* reaction SiCl4* → SiCl3* + Cl* on Si-terminated PtSi(011) (axes b < a < c) precovered with 3.8 PF3 per nm², periodic surface cell of 1.58 square nanometres: harmonic transition-state theory on rev-vdW-DF2 (remark: this method missed its lab check on clean surfaces' barriers; the layer has a lower arrangement that the search missed; the barrier may be too high, as the path starts above the reactants' lowest state; the surface itself rearranges; the layer rearranges into a higher form than its reference, and a lower one may exist; may be too fast, as any rise to the separated fragments isn't counted) 200 °C forward rate constant, log10(k/s⁻¹) -0.7, 300 °C forward rate constant, log10(k/s⁻¹) 1.5, 400 °C forward rate constant, log10(k/s⁻¹) 3.1, log10 γ (reaction probability per gas-phase collision with the surface, no blocking by the layer, 300 °C) -11.5
* decomposition of adsorbed Mo(PF₃)₂ to adsorbed Mo(PF₃) and PF₃ over the Mo/N-terminated (001) surface of β-Mo₂N: harmonic transition-state theory on rev-vdW-DF2 (remark: this method missed its lab check on barriers; the barrier may be far too high, as the path may not begin at the reactant's lowest pose; no saddle, as the path falls straight to the products) 200 °C forward rate constant, log10(k/s⁻¹) 4.8, 300 °C forward rate constant, log10(k/s⁻¹) 6.2, 400 °C forward rate constant, log10(k/s⁻¹) 7.3, base-10 logarithm of the per-site reverse rate constant in s⁻¹ at 300 °C and unit coverages 8.2
* the reaction CH3OH* → CH3O* + H* on Rh(211) precovered with 5.6 Cl per nm², 1.07 nm² cell: harmonic transition-state theory on RPBE//rev-vdW-DF2 200 °C forward rate constant, log10(k/s⁻¹) 3.0, 300 °C forward rate constant, log10(k/s⁻¹) 4.7, 400 °C forward rate constant, log10(k/s⁻¹) 5.9, base-10 logarithm of the per-site reverse rate constant in s⁻¹ at 300 °C and unit coverages 7.5
* reaction Co(iPr-amd)2* → Co(iPr-amd)* + iPr-amd* on Si-terminated CoSi2(111) precovered with 5.4 Cl per nm², 1.49 nm² cell, iPr-amd: N,N'-diisopropylacetamidinate: harmonic transition-state theory on RPBE//rev-vdW-DF2 (remark: includes a transfer of charge that depends on the cell, and is probably overstated; a lower path may have been missed; may be too fast, as any rise to the separated fragments isn't counted; may be bound too weakly, as this method favours another spin) 200 °C forward rate constant, log10(k/s⁻¹) -26.0, 300 °C forward rate constant, log10(k/s⁻¹) -19.6, 400 °C forward rate constant, log10(k/s⁻¹) -15.0
* dissociation of adsorbed MoOBr₄ into adsorbed MoBr₄ and O on Mo/Si-terminated tetragonal MoSi₂(110): harmonic transition-state theory on rev-vdW-DF2 (remark: this method missed its lab check on barriers) 200 °C forward rate constant, log10(k/s⁻¹) 5.2, 300 °C forward rate constant, log10(k/s⁻¹) 6.5, 400 °C forward rate constant, log10(k/s⁻¹) 7.4, base-10 logarithm of the per-site reverse rate constant in s⁻¹ at 300 °C and unit coverages 0.5, base-10 logarithm of the reactive sticking coefficient at 300 °C 0.0
* reaction Ru(dmpd)2* → Ru(CH3C(CH)CHC(CH2)CH3)(dmpd)* + H* on Ru(0001) precovered with 5.0 H per nm², 1.59 nm² cell, dmpd: 2,4-dimethylpentadienyl: harmonic transition-state theory on optB88-vdW//rev-vdW-DF2 (remark: the same calculation in rev-vdW-DF2 missed its lab check on clean surfaces' barriers; the search may have missed a lower arrangement of the layer; may be too fast, as any rise to the separated fragments isn't counted) 200 °C forward rate constant, log10(k/s⁻¹) 11.5, 300 °C forward rate constant, log10(k/s⁻¹) 11.8, 400 °C forward rate constant, log10(k/s⁻¹) 12.0
* reaction Ru(dmbd)(CO)3* → Ru(CH3C(CH)C(CH2)CH3)(CO)3* + H* on Al/Ru-terminated RuAl(110), dmbd: 2,3-dimethylbutadiene: harmonic transition-state theory on rev-vdW-DF2 (remark: this method missed its lab check on barriers) 200 °C forward rate constant, log10(k/s⁻¹) 11.6, 300 °C forward rate constant, log10(k/s⁻¹) 11.9, 400 °C forward rate constant, log10(k/s⁻¹) 12.1, base-10 logarithm of the per-site reverse rate constant in s⁻¹ at 300 °C and unit coverages 1.5, base-10 logarithm of the reactive sticking coefficient at 300 °C 0.0
* reaction Ir(MeCp)(cod)* + H* → Ir(cod)* + MeCpH* on Ir(211), MeCpH: 1-methylcyclopentadiene, cod: 1,5-cyclooctadiene: harmonic transition-state theory on r2SCAN+rVV10//rev-vdW-DF2 (remark: the same calculation in rev-vdW-DF2 missed its lab check on barriers; an adsorbate's ring lies on the surface, and has nearly left its metal; a much lower path may exist) log10 of the forward rate coefficient in s⁻¹ per surface site at 200 °C, for unit coverages of the reactants -3.1, log10 of the forward rate coefficient in s⁻¹ per surface site at 300 °C, for unit coverages of the reactants -0.2, log10 of the forward rate coefficient in s⁻¹ per surface site at 400 °C, for unit coverages of the reactants 1.9
* reaction Al(C2H5)(Cp)* → Al(C2H5)* + (Cp)* on Al/Cu-terminated η2-CuAl(001) (axes b < c < a): harmonic transition-state theory on rev-vdW-DF2 (remark: this method missed its lab check on barriers) 200 °C forward rate constant, log10(k/s⁻¹) 12.0, 300 °C forward rate constant, log10(k/s⁻¹) 12.1, 400 °C forward rate constant, log10(k/s⁻¹) 12.2, base-10 logarithm of the per-site reverse rate constant in s⁻¹ at 300 °C and unit coverages 7.8
* the reaction SiH2Br2* → SiH2Br* + Br* on Si-terminated HfSi(210) (axes b < c < a): harmonic transition-state theory on rev-vdW-DF2 (remark: this method missed its lab check on barriers; it probably has a faster way to split) 200 °C forward rate constant, log10(k/s⁻¹) 10.0, 300 °C forward rate constant, log10(k/s⁻¹) 10.4, 400 °C forward rate constant, log10(k/s⁻¹) 10.7, base-10 logarithm of the per-site reverse rate constant in s⁻¹ at 300 °C and unit coverages 5.6, base-10 logarithm of the reactive sticking coefficient at 300 °C 0.0
* reaction Pt(CH3)2(cod)* + O* → Pt(CH2)(CH3)(cod)* + OH* on Pt(111), cod: 1,5-cyclooctadiene: harmonic transition-state theory on RPBE//rev-vdW-DF2 (remark: a lower path, on which other bonds change too, may exist; a much lower path may exist) log10 of the forward rate coefficient in s⁻¹ per surface site at 200 °C, for unit coverages of the reactants -0.5, log10 of the forward rate coefficient in s⁻¹ per surface site at 300 °C, for unit coverages of the reactants 1.9, log10 of the forward rate coefficient in s⁻¹ per surface site at 400 °C, for unit coverages of the reactants 3.6
* the reaction MoO2(acac)2* → MoO2(CH3C(O)CHC(CH2)O)(acac)* + H* on Mo(321) precovered with 5.4 CH3 per nm², 1.67 nm² cell, acac: acetylacetonate: harmonic transition-state theory on rev-vdW-DF2 (remark: this method missed its lab check on clean surfaces' barriers; the layer rearranges into a higher form than its reference, and a lower one may exist; a stray imaginary mode, so a lower structure may lie near; the search may have missed a lower arrangement of the layer; may be too fast, as any rise to the separated fragments isn't counted) 200 °C forward rate constant, log10(k/s⁻¹) 8.6, 300 °C forward rate constant, log10(k/s⁻¹) 9.5, 400 °C forward rate constant, log10(k/s⁻¹) 10.2
* the reaction ZrHCl3* → ZrCl3* + H* on Al-terminated D023-ZrAl3(110): harmonic transition-state theory on r2SCAN+rVV10//rev-vdW-DF2 (remark: the same calculation in rev-vdW-DF2 missed its lab check on barriers) 200 °C forward rate constant, log10(k/s⁻¹) 5.7, 300 °C forward rate constant, log10(k/s⁻¹) 7.1, 400 °C forward rate constant, log10(k/s⁻¹) 8.1, base-10 logarithm of the per-site reverse rate constant in s⁻¹ at 300 °C and unit coverages 11.6
* reaction HfHCpN* → HfCpN* + H* on Hf/N-terminated HfN(100): harmonic transition-state theory on r2SCAN+rVV10//rev-vdW-DF2 (remark: the same calculation in rev-vdW-DF2 missed its lab check on barriers) 200 °C forward rate constant, log10(k/s⁻¹) 0.6, 300 °C forward rate constant, log10(k/s⁻¹) 2.8, 400 °C forward rate constant, log10(k/s⁻¹) 4.4, base-10 logarithm of the per-site reverse rate constant in s⁻¹ at 300 °C and unit coverages 9.0
* reaction Al(C2H5)3* → Al(C2H5)2* + C2H5* on Al-terminated θ-CuAl2(001) precovered with 3.3 (Cp) per nm², periodic surface cell of 1.83 square nanometres: harmonic transition-state theory on rev-vdW-DF2 (remark: this method missed its lab check on clean surfaces' barriers; the surface itself rearranges; the layer rearranges into a higher form than its reference, and a lower one may exist; the search may have missed a lower arrangement of the layer; the barrier may be far too high, as the top wasn't joined to the reactant; getting through the layer probably has a higher barrier; no saddle, as the path falls straight to the products; may be too fast, as any rise to the separated fragments isn't counted) 200 °C forward rate constant, log10(k/s⁻¹) -6.7, 300 °C forward rate constant, log10(k/s⁻¹) -3.7, 400 °C forward rate constant, log10(k/s⁻¹) -1.5, log10 γ (reaction probability per gas-phase collision with the surface, no blocking by the layer, 300 °C) -13.6
* Al(CH₃)₂Cl* → Al(CH₃)Cl* + CH₃* on acac-precovered (2.4 nm⁻²) Al/Ni-terminated NiAl(110), 1.64 nm² cell, acac: acetylacetonate: harmonic transition-state theory on rev-vdW-DF2 (remark: this method missed its lab check on clean surfaces' barriers; the saddle has no imaginary mode on a rigid slab; may be too fast, as any rise to the separated fragments isn't counted) 200 °C forward rate constant, log10(k/s⁻¹) 6.9, 300 °C forward rate constant, log10(k/s⁻¹) 7.9, 400 °C forward rate constant, log10(k/s⁻¹) 8.6, log10 γ (reaction probability per gas-phase collision with the surface, no blocking by the layer, 300 °C) -1.6